| formula | symmetry | case | method | remark | A<sub>iso</sub>(³³S) [MHz] | anisotropic ³³S hyperfine parameter b (A∥ = a + 2b) [MHz] |
|---|---|---|---|---|---|---|
| germanium-I | - | S–vacancy complex (S<sub>Ge</sub>–Va<sub>Ge</sub>), at the measured lattice, charge -1, spin 1/2, about Cs symmetry, nucleus: S with 3 Ge at 2.41 Å, part of the defect, 3.84 Å from the atom with the most spin | r2SCAN on HSE06 geometries | probably depends on the cell's size; sensitive to the k-mesh; the isotropic part lacks core polarization | 0.49 | 0.38 |
| elemental silicon-I | - | S–S complex (S<sub>Si</sub>–S<sub>Si</sub>), charge +1, spin 1/2, about D3d symmetry, nucleus: S with 3 Si at 2.29 to 2.30 Å, part of the defect, 2.29 Å from the atom with the most spin, mean of 2 alike | r2SCAN on HSE06 geometries | probably depends on the cell's size; sensitive to the k-mesh; the isotropic part lacks core polarization | 102 | 1.06 |
| baddeleyite-type hafnium(IV) oxide | - | S–Sn complex (S<sub>O</sub>–Sn<sub>Hf</sub>), charge -1, spin 1/2, on the O site with 3 Hf at a mean 2.08 Å, about C1 symmetry, nucleus: S with 1 Sn at 2.38 Å, 3 Hf at 2.39 to 3.06 Å and 1 O at 2.69 Å, part of the defect, 2.38 Å from the atom with the most spin | r2SCAN on HSE06 geometries | this charge is never the stable one; the isotropic part lacks core polarization | 44.5 | 14.6 |
| alpha-quartz SiO2 | P3221 | S on O's site next to interstitial O, charge -1, spin 1/2, about C1 symmetry, nucleus: S with 1 Si at 2.09 Å and 1 O at 2.40 Å, part of the defect and with the most spin | HSE06 | this charge is never the stable one; the isotropic part lacks core polarization | 8.08 | 76.5 |
| wurtzite aluminium nitride | - | S–Zr complex (S<sub>N</sub>–Zr<sub>Al</sub>), charge +1, spin 1/2, about Cs symmetry, nucleus: S with 3 Al at 2.20 Å and 1 Zr at 2.44 Å, part of the defect, 2.44 Å from the atom with the most spin | r2SCAN on HSE06 geometries | the isotropic part lacks core polarization | -10.1 | -0.82 |
| zincblende gallium monoarsenide | - | S–vacancy complex (S<sub>As</sub>–Va<sub>Ga</sub>), charge -1, spin 1/2, about Cs symmetry, nucleus: S with 3 Ga at 2.37 Å, part of the defect, 3.93 Å from the atom with the most spin | r2SCAN on HSE06 geometries | the isotropic part lacks core polarization | 0.13 | 0.36 |